Simulation summary

crystal, symmetry, case, method, remark, result, experiment
Ag8Ta, I4/mmm, -, LDA, -, density of states within about 0.2 eV of the Fermi level 0.618 states/eV per atom, -
AlCd2AgS4, I-42m, -, PBEsol, -, bulk modulus 67 GPa, -
cubic CdS, F-43m, -, r2SCAN+D4, -, theoretical band gap 1.6 eV, band gap = 2.41 eV (cubic)
HfTe2, P63mc, -, HSE06, doubtful: it includes the strain energy of another functional's geometry, energy of formation -1.0 eV/atom, -
PbIBr2, C2/m, -, GLLB-SC, doubtful, hole mass (harmonic mean over directions) 4.749 m_e, -
Zr4NO, I41md, -, TPSS, "doubtful: the average over energy may be far from the value at the Fermi level itself, and can even change the other way", density of states within about 0.4 eV of the Fermi level 0.498 states/eV per atom, -
HfCl4, P2/c, "under biaxial strain of +2% in the (001) plane, other dimensions fixed", rev-vdW-DF2, -, "energy relative to the unstrained cell 0.940 meV/atom; mean in-plane stress, positive in tension 0.433 GPa", -
TaLaN2O, P3221, -, HSE06, -, onset of strong absorption (10 per μm) 2.804 eV; reflectance at 589 nm 24.10 %; refractive index at 589 nm 2.929; extinction coefficient at 589 nm 0.000; refractive index at 193 nm 2.411; extinction coefficient at 193 nm 1.563, -
UPbBa2O6, Fm-3m, -, MACE-MPA-0 (machine-learned potential), -, energy of formation -2.8 eV/atom, -
antiperovskite Co4N, -, -, PBEsol, -, net moment 1.2 μB/atom, -
CaS2, C2/c, -, mBJ, -, hole mass (harmonic mean over directions) 1.183 m_e, -
Ru, -, +2.25% shear deformation between [1-100] and [0001], GFN1-xTB (tight binding), -, energy relative to the unstrained cell 3.095 meV/atom; shear stress 3.034 GPa, -
CuNb6AsP, P-6, biaxially strained by +2.4% in the (0001) plane, PET-MAD-S 1.6 (machine-learned potential), -, volume 17 Å³/atom, -
AuMn3N, P-4m2, biaxially strained by -3% in the (110) plane, r2SCAN, -, reflectance at 589 nm 45.51 %; refractive index at 589 nm 2.709; extinction coefficient at 589 nm 2.475; refractive index at 193 nm 1.702; extinction coefficient at 193 nm 1.829, -
Al2Fe2La2C, C2/m, -, PBEsol, -, volume 18 Å³/atom, -
ordered Sn0.5Si0.375Ge0.125, P3m1, biaxially strained by +0.75% in the (0001) plane, optB88-vdW, doubtful: the gap is so narrow that the bands may be crossed or inverted, theoretical band gap 0.0 eV, -